First-principles data

ordered Mg0.75Zn0.25O in P4/mmm, tetragonal; PBEsol; shear modulus (VRH average): 110.4 GPa; Young's modulus (Voigt–Reuss–Hill average): 271.6 GPa; relative energy vs. the Pm-3m polymorph: 2.48 meV atom⁻¹
BaSrHfNbO6 in Pmmm, orthorhombic; MACE-MPA-0 (machine-learned potential); shear modulus (VRH average): 78.50 GPa; Young's modulus (Voigt–Reuss–Hill average): 201.7 GPa; Poisson's ratio (Voigt–Reuss–Hill average): 0.285; polycrystalline longitudinal sound velocity: 6.154 km/s; aggregate shear-wave velocity VS: 3.377 km/s; Debye temperature from elastic constants: 461.9 K
Ga2PAs in P-4m2, on the lattice of Al2PAs; LDA; shear modulus (VRH average): 50.39 GPa; Young's modulus (Voigt–Reuss–Hill average): 124.4 GPa; elastic modulus C11: 154.2 GPa; elastic modulus C12: 25.79 GPa; elastic modulus C13: 54.13 GPa
CuPt-ordered InGaSb2 in R3m; PBE; shear modulus (VRH average): 22.49 GPa; Young's modulus (Voigt–Reuss–Hill average): 56.76 GPa; elastic modulus C11: 71.82 GPa; elastic modulus C12: 24.89 GPa; elastic modulus C13: 20.81 GPa; elastic modulus C33: 80.92 GPa
ordered WSe1.75Te0.25 in Cm, monoclinic; PET-OMat-S+D3(BJ) (machine-learned potential); shear modulus (VRH average): 34.86 GPa; Young's modulus (Voigt–Reuss–Hill average): 86.00 GPa; Poisson's ratio (Voigt–Reuss–Hill average): 0.233
cubic Na3PS4; PBEsol; shear modulus (VRH average): 4.71 GPa; Young's modulus (Voigt–Reuss–Hill average): 13.33 GPa; elastic modulus C11: 50.81 GPa; elastic modulus C12: 14.25 GPa; elastic modulus C44: 0.95 GPa
ilmenite-type ZnSiO3 in R-3, rhombohedral; r2SCAN; shear modulus (VRH average): 76.86 GPa; Young's modulus (Voigt–Reuss–Hill average): 206.0 GPa; relative energy vs. the Ibam polymorph: 70.10 meV atom⁻¹; Poisson's ratio (Voigt–Reuss–Hill average): 0.340
KCaF3 in Pm-3m; PBEsol; shear modulus (VRH average): 26.74 GPa; Young's modulus (Voigt–Reuss–Hill average): 68.69 GPa; elastic modulus C11: 121.0 GPa; elastic modulus C12: 19.18 GPa; elastic modulus C44: 16.84 GPa
ordered In0.5Ga0.5As in P3m1, trigonal, in the InGaSb2 lattice; PET-OMAD-S (machine-learned potential); shear modulus (VRH average): 22.68 GPa; Young's modulus (Voigt–Reuss–Hill average): 48.86 GPa; elastic modulus C11: 50.71 GPa; elastic modulus C12: 6.91 GPa; elastic modulus C13: 0.65 GPa; elastic modulus C33: 55.57 GPa
TiSiO4 in F-43m; rigid-ion Morse (force field); shear modulus (VRH average): 34.39 GPa; Young's modulus (Voigt–Reuss–Hill average): 93.32 GPa; elastic modulus C11: 132.7 GPa; elastic modulus C12: 96.51 GPa; elastic modulus C44: 52.79 GPa
Ga7P2As5 in R3m; PET-OMat-S (machine-learned potential); shear modulus (VRH average): 40.44 GPa; Young's modulus (Voigt–Reuss–Hill average): 100.1 GPa; elastic modulus C11: 124.3 GPa; elastic modulus C12: 36.56 GPa; elastic modulus C13: 29.03 GPa; elastic modulus C33: 133.6 GPa
KTiH3 in Pm-3m, cubic; PET-OMat-S (machine-learned potential) (remark: not the ground state); shear modulus (VRH average): 27.46 GPa; Young's modulus (Voigt–Reuss–Hill average): 67.66 GPa; maximum zone-centre vibrational frequency of the computational cell: 1326 cm-1; Poisson's ratio (Voigt–Reuss–Hill average): 0.232; polycrystalline longitudinal sound velocity: 5.823 km/s; aggregate shear-wave velocity VS: 3.441 km/s
ordered RbIn0.5Ga0.5Se2 in I-42m, tetragonal; PET-OMat-S (machine-learned potential); shear modulus (VRH average): 9.90 GPa; Young's modulus (Voigt–Reuss–Hill average): 25.28 GPa; elastic modulus C11: 31.41 GPa; elastic modulus C12: 10.38 GPa; elastic modulus C13: 6.26 GPa; elastic modulus C33: 68.43 GPa
alpha-MgCl2 in R-3m, rhombohedral; LDA; shear modulus (VRH average): 13.87 GPa; Young's modulus (Voigt–Reuss–Hill average): 35.14 GPa; elastic modulus C11: 77.01 GPa; elastic modulus C12: 20.17 GPa; elastic modulus C13: 9.68 GPa
ZrGeO4 in Pmn2_1, orthorhombic; MACE-MPA-0+D3(BJ) (machine-learned potential); shear modulus (VRH average): 90.54 GPa; Young's modulus (Voigt–Reuss–Hill average): 236.1 GPa; Poisson's ratio (Voigt–Reuss–Hill average): 0.304; polycrystalline longitudinal sound velocity: 7.596 km/s; aggregate shear-wave velocity VS: 4.032 km/s; Debye temperature from elastic constants: 597.4 K
CoPdGeSi in P2_1, monoclinic; PET-OMat-S (machine-learned potential); shear modulus (VRH average): 45.31 GPa; Young's modulus (Voigt–Reuss–Hill average): 121.6 GPa
Ba2CoNbO6 in P4/mmm, tetragonal; MACE-MPA-0 (machine-learned potential); shear modulus (VRH average): 58.93 GPa; Young's modulus (Voigt–Reuss–Hill average): 150.9 GPa; elastic modulus C11: 237.5 GPa; elastic modulus C12: 94.83 GPa; elastic modulus C13: 86.07 GPa; elastic modulus C33: 109.5 GPa
InGa3NAs3 in Pmm2, orthorhombic; PET-OMAD-S+D3(BJ) (machine-learned potential); shear modulus (VRH average): 39.24 GPa; Young's modulus (Voigt–Reuss–Hill average): 101.4 GPa
TaNbMo in P3m1, trigonal; MACE-MPA-0 (machine-learned potential); shear modulus (VRH average): 55.46 GPa; Young's modulus (Voigt–Reuss–Hill average): 154.1 GPa; elastic modulus C11: 313.4 GPa; elastic modulus C12: 195.4 GPa; elastic modulus C13: 209.5 GPa; elastic modulus C33: 251.9 GPa
ordered Zr0.5Ti0.5S2 in P-3m1, trigonal; optB88-vdW; shear modulus (VRH average): 27.61 GPa; Young's modulus (Voigt–Reuss–Hill average): 67.82 GPa; elastic modulus C11: 140.9 GPa; elastic modulus C12: 29.66 GPa; elastic modulus C13: 11.77 GPa
zinc blende Si0.5Ge0.5; MACE-MPA-0 (machine-learned potential); shear modulus (VRH average): 42.90 GPa; Young's modulus (Voigt–Reuss–Hill average): 108.1 GPa; relative energy vs. the Imm2 polymorph: 13.31 meV atom⁻¹; Poisson's ratio (Voigt–Reuss–Hill average): 0.260; HV (empirical estimate): 6.478 GPa; polycrystalline longitudinal sound velocity: 5.862 km/s
AgIn4AuSn4 in C2, monoclinic; PET-OMat-S (machine-learned potential); shear modulus (VRH average): 9.10 GPa; Young's modulus (Voigt–Reuss–Hill average): 25.59 GPa; Poisson's ratio (Voigt–Reuss–Hill average): 0.407; polycrystalline longitudinal sound velocity: 2.708 km/s; aggregate shear-wave velocity VS: 1.074 km/s; Debye temperature from elastic constants: 122.2 K
WSiC2 in P3m1, trigonal; PET-OMat-S (machine-learned potential); shear modulus (VRH average): 74.56 GPa; Young's modulus (Voigt–Reuss–Hill average): 200.8 GPa; elastic modulus C11: 333.9 GPa; elastic modulus C12: 139.8 GPa; elastic modulus C13: 143.4 GPa; elastic modulus C33: 467.4 GPa
ordered Al0.25In0.75As0.25Sb0.75 in R3m, rhombohedral; PBEsol; shear modulus (VRH average): 22.38 GPa; Young's modulus (Voigt–Reuss–Hill average): 57.90 GPa; elastic modulus C11: 81.30 GPa; elastic modulus C12: 30.56 GPa; elastic modulus C13: 27.07 GPa; elastic modulus C33: 89.44 GPa